[HSE06 on r²SCAN geometries] amorphous In-Ga-Zn oxide (In:Ga:Zn = 3:2:1), O atom (bonded to 2 In and 1 Ga at 1.83 to 2.20 Å), defect-free, quenched sample 3 (remark: such values missed their lab check; a learned potential made the glass): ¹⁷O quadrupole coupling C_Q (eQV_zz/h) = 4.08 MHz
[HSE06 on r²SCAN geometries] amorphous gallium-zinc oxide (5:1 Ga:Zn), O atom (bonded to 3 Ga; 3.14 Å from the defect) at an O vacancy with two H 2.7 and 4.2 Å away (charge +2; as one H on metal and a hydroxyl; the missing O was bonded to 3 Ga; the metals nearest to the vacant site are Ga at 2.0 Å, Ga at 2.1 Å, Ga at 2.4 Å, Ga at 2.8 Å and Ga at 3.4 Å) (remark: such values missed their lab check; a learned potential made the glass): ¹⁷O quadrupole coupling C_Q (eQV_zz/h) = 4.66 MHz
[HSE06 on r²SCAN geometries] amorphous indium-gallium oxide (2:1 In:Ga), O atom (bonded to 2 In and 1 Ga at 1.78 to 2.22 Å), undefected host, quenched structure no. 7 (remark: such values missed their lab check; a learned potential made the glass): ¹⁷O quadrupole coupling C_Q (eQV_zz/h) = 5.76 MHz
[HSE06 on r²SCAN geometries] amorphous gallium-zinc oxide (1:2 Ga:Zn), O atom (bonded to 2 Ga and 1 Zn; 2.99 Å from the defect) at an O vacancy holding one H (charge +1; as H on metal; the missing O was bonded to 1 Ga and 3 Zn; nearest metals Ga at 1.8 Å, Zn at 2.3 Å, Zn at 2.4 Å, Zn at 2.5 Å and Zn at 3.6 Å) (remark: such values missed their lab check; a learned potential made the glass): ¹⁷O quadrupole coupling C_Q (eQV_zz/h) = 6.08 MHz
[HSE06 on r²SCAN geometries] amorphous phase of In-Ga-Zn-O with 5:1:6 cation stoichiometry, O atom (bonded to 2 In and 2 Zn; 3.99 Å from the defect) at interstitial H (charge +1; as a hydroxyl; nearest metals Ga at 2.6 Å, In at 2.7 Å, In at 2.8 Å, In at 2.9 Å and Zn at 3.3 Å) (remark: such values missed their lab check; a learned potential made the glass): ¹⁷O quadrupole coupling C_Q (eQV_zz/h) = -2.12 MHz
[DFT (r2SCAN)] amorphous indium-zinc oxide (1:3 In:Zn), O atom (bonded to 2 In and 2 Zn; 2.65 Å from the defect) at an O vacancy (charge 0; the missing O was bonded to 2 In and 2 Zn; nearest metals In at 1.5 Å, In at 2.0 Å, Zn at 2.5 Å, Zn at 2.9 Å and Zn at 3.0 Å) (remark: such values missed their lab check; a learned potential made the glass; includes a lasting rearrangement of the glass): ¹⁷O quadrupole coupling C_Q (eQV_zz/h) = 2.25 MHz, electric field gradient asymmetry parameter = 0.29
[DFT (r2SCAN)] amorphous InGaZnO4 with a low mass density of 5.24 g cm⁻³, O atom (bonded to 2 In and 1 Ga; 3.09 Å from the defect) at an O vacancy holding two H (charge 0; as two H on metals; the missing O was bonded to 1 In, 1 Ga and 1 Zn; nearest metals Ga at 1.7 Å, Zn at 2.0 Å, In at 2.6 Å, Zn at 3.0 Å and In at 3.6 Å) (remark: such values missed their lab check; a learned potential made the glass; includes a lasting rearrangement of the glass): ¹⁷O quadrupole coupling C_Q (eQV_zz/h) = 5.34 MHz, electric field gradient asymmetry parameter = 0.39
[DFT (r2SCAN)] amorphous indium-zinc oxide (1:1 In:Zn), O atom (bonded to 2 In and 2 Zn at 1.92 to 2.24 Å), undefected host, quenched structure no. 5 (remark: such values missed their lab check; a learned potential made the glass): ¹⁷O quadrupole coupling C_Q (eQV_zz/h) = -1.18 MHz, electric field gradient asymmetry parameter = 0.80
[DFT (r2SCAN)] amorphous In-Ga oxide (In:Ga = 1:5), O atom (bonded to 3 Ga; 3.85 Å from the defect) at interstitial H (charge -1; as a hydroxyl; nearest metals Ga at 2.5 Å, Ga at 2.5 Å, Ga at 2.6 Å, Ga at 2.6 Å and Ga at 3.0 Å) (remark: such values missed their lab check; a learned potential made the glass; metals trap two of the electrons, and in HSE06 such forms are almost never as stable as charge +1): ¹⁷O quadrupole coupling C_Q (eQV_zz/h) = 3.29 MHz, electric field gradient asymmetry parameter = 0.61
[DFT (r2SCAN)] amorphous In-Ga-Zn oxide (In:Ga:Zn = 2:3:1), O atom (bonded to 1 In, 2 Ga and 1 Zn at 1.89 to 2.13 Å), defect-free, quenched sample 5 (remark: such values missed their lab check; a learned potential made the glass): ¹⁷O quadrupole coupling C_Q (eQV_zz/h) = -2.12 MHz, electric field gradient asymmetry parameter = 0.56
[LAK on r²SCAN geometries] amorphous phase of In-Ga-Zn-O with 1:1:4 cation stoichiometry, O atom (bonded to 1 In and 3 Zn; 3.43 Å from the defect) at interstitial H (charge -1; as a hydroxyl; nearest metals Zn at 2.5 Å, In at 2.6 Å, Zn at 2.9 Å, In at 2.9 Å and Zn at 3.4 Å) (remark: such values missed their lab check; a learned potential made the glass; metals trap two of the electrons, and in HSE06 such forms are almost never as stable as charge +1; includes a lasting rearrangement of the glass): ¹⁷O quadrupole coupling C_Q (eQV_zz/h) = -2.34 MHz
[DFT (r2SCAN)] amorphous phase of In-Ga-Zn-O with 1:3:6 cation stoichiometry, O atom (bonded to 4 Zn at 1.89 to 2.05 Å), undefected host, quenched structure no. 7 (remark: such values missed their lab check; a learned potential made the glass): ¹⁷O quadrupole coupling C_Q (eQV_zz/h) = -1.95 MHz, electric field gradient asymmetry parameter = 0.69
[HSE06 on r²SCAN geometries] amorphous In-Ga oxide (In:Ga = 1:2), O atom (bonded to 1 In and 2 Ga at 1.80 to 2.15 Å), defect-free, quenched sample 6 (remark: such values missed their lab check; a learned potential made the glass): ¹⁷O quadrupole coupling C_Q (eQV_zz/h) = 5.67 MHz
[LAK on r²SCAN geometries] amorphous In-Ga-Zn oxide (In:Ga:Zn = 10:1:1), O atom (bonded to 2 In and 1 Ga; 2.84 Å from the defect) at an O vacancy holding two H (charge +2; as one H on metal and a hydroxyl; the missing O was bonded to 2 Ga and 1 Zn; nearest metals Ga at 1.8 Å, Zn at 1.9 Å, Ga at 2.8 Å, Ga at 3.2 Å and In at 3.5 Å) (remark: such values missed their lab check; a learned potential made the glass): ¹⁷O quadrupole coupling C_Q (eQV_zz/h) = 4.59 MHz
[LAK on r²SCAN geometries] amorphous phase of In-Ga-Zn-O with 1:2:1 cation stoichiometry, O atom (bonded to 1 In and 2 Ga; 3.07 Å from the defect) at interstitial H (charge +1; as a hydroxyl; nearest metals Ga at 2.5 Å, Zn at 2.5 Å, Zn at 2.6 Å, In at 2.8 Å and Ga at 3.0 Å) (remark: such values missed their lab check; a learned potential made the glass): ¹⁷O quadrupole coupling C_Q (eQV_zz/h) = 6.54 MHz
[DFT (r2SCAN)] amorphous phase of In-Ga-Zn-O with 1:4:1 cation stoichiometry, O atom (bonded to 3 Ga and 1 Zn at 1.84 to 2.23 Å), undefected host, quenched structure no. 8 (remark: such values missed their lab check; a learned potential made the glass): ¹⁷O quadrupole coupling C_Q (eQV_zz/h) = 3.33 MHz, electric field gradient asymmetry parameter = 0.74
[DFT (r2SCAN)] amorphous indium-gallium oxide (1:1 In:Ga), O atom (bonded to 2 In and 1 Ga; 3.20 Å from the defect) at an O vacancy holding one H (charge +1; as H on metal; the missing O was bonded to 1 In and 2 Ga; nearest metals Ga at 1.9 Å, Ga at 1.9 Å, In at 2.4 Å, In at 3.4 Å and Ga at 3.5 Å) (remark: such values missed their lab check; a learned potential made the glass): ¹⁷O quadrupole coupling C_Q (eQV_zz/h) = 5.98 MHz, electric field gradient asymmetry parameter = 0.39
[LAK on r²SCAN geometries] amorphous In-Ga-Zn oxide (In:Ga:Zn = 2:1:1), O atom (neighbours Ga at 1.87 Å (which has 4 O), In at 2.14 Å (6 O), In at 2.24 Å (5 O), In at 2.32 Å (4 O); 2.65 Å from the defect) at an O vacancy with one H 2.9 Å away (charge -1; as H on metal; the missing O was bonded to 2 In, 1 Ga and 1 Zn; the metals nearest to the vacant site are Ga at 1.6 Å, In at 1.9 Å, Zn at 2.3 Å, In at 2.3 Å and Zn at 3.0 Å) (remark: such values missed their lab check; a learned potential made the glass; it may ionize in a larger cell; metals trap two of the electrons, and in HSE06 such forms are almost never as stable as charge +1): ¹⁷O quadrupole coupling C_Q (eQV_zz/h) = -2.21 MHz, electric field gradient asymmetry parameter = 0.79
[DFT (r2SCAN)] amorphous In-Ga-Zn oxide (In:Ga:Zn = 1:3:2), O atom (bonded to 2 In and 2 Ga; to 2 In and 1 Ga without the defect; 3.13 Å from the defect) at interstitial H (charge +1; as a hydroxyl; nearest metals Zn at 2.3 Å, In at 2.6 Å, Ga at 2.8 Å, Zn at 2.9 Å and Ga at 2.9 Å) (remark: such values missed their lab check; a learned potential made the glass; includes a lasting rearrangement of the glass): ¹⁷O quadrupole coupling C_Q (eQV_zz/h) = 2.14 MHz, electric field gradient asymmetry parameter = 0.20
[HSE06 on r²SCAN geometries] amorphous In-Ga oxide (In:Ga = 3:1), O atom (bonded to 2 In and 1 Ga; 3.50 Å from the defect) at an O vacancy with one H 3.6 Å away (charge -1; as H on metal; the missing O was bonded to 3 In and 1 Ga; the metals nearest to the vacant site are Ga at 1.3 Å, In at 1.7 Å, In at 2.6 Å, In at 2.6 Å and In at 3.7 Å) (remark: such values missed their lab check; a learned potential made the glass; metals trap two of the electrons, and in HSE06 such forms are almost never as stable as charge +1): ¹⁷O quadrupole coupling C_Q (eQV_zz/h) = 5.85 MHz
[DFT (r2SCAN)] amorphous indium-zinc oxide (1:2 In:Zn), O atom (bonded to 1 In and 4 Zn; 3.12 Å from the defect) at interstitial H (charge -1; as H on metal; nearest metals Zn at 1.6 Å, Zn at 1.7 Å, In at 2.8 Å, Zn at 2.8 Å and Zn at 3.3 Å) (remark: such values missed their lab check; a learned potential made the glass; usually not the lowest form at this charge): ¹⁷O quadrupole coupling C_Q (eQV_zz/h) = 2.75 MHz, electric field gradient asymmetry parameter = 0.39
[HSE06 on r²SCAN geometries] amorphous In-Ga-Zn oxide (In:Ga:Zn = 2:1:3), O atom (bonded to 3 In and 1 Ga at 1.91 to 2.34 Å), defect-free, quenched sample 7 (remark: such values missed their lab check; a learned potential made the glass): ¹⁷O quadrupole coupling C_Q (eQV_zz/h) = 1.93 MHz
[HSE06 on r²SCAN geometries] amorphous In-Ga-Zn oxide (In:Ga:Zn = 1:1:2), O atom (bonded to 3 In; 3.12 Å from the defect) at an O vacancy (charge 0; the missing O was bonded to 2 In and 1 Ga; nearest metals Ga at 1.5 Å, In at 1.7 Å, In at 2.2 Å, Ga at 3.3 Å and Ga at 3.5 Å) (remark: such values missed their lab check; a learned potential made the glass): ¹⁷O quadrupole coupling C_Q (eQV_zz/h) = 5.01 MHz
[HSE06 on r²SCAN geometries] Ga2O3 in the amorphous state, O atom (bonded to 3 Ga; 2.49 Å from the defect) at an O vacancy (charge +2; the missing O was bonded to 3 Ga; nearest metals Ga at 1.9 Å, Ga at 2.4 Å, Ga at 2.7 Å, Ga at 3.0 Å and Ga at 3.2 Å) (remark: such values missed their lab check; a learned potential made the glass): ¹⁷O quadrupole coupling C_Q (eQV_zz/h) = 6.98 MHz